Simulation summary

[r²SCAN] zinc-blende SiGe [F-43m], P on Ge's site next to interstitial O, an ordered alloy, charge -1, C2v symmetry, atom: the defect's O, with 2 Si as neighbours: ∠(Si–O–Si) = 128 deg